{"compound": "silicon(IV) oxide (SiO2)", "space_group": "P6322, hexagonal", "system": "Si-site Au (AuSi), 1 in 12", "method": "TASK", "cell spin magnetic moment [Bohr magnetons]": 3, "largest local magnetic moment (spin contribution) [Bohr magnetons]": 1.133}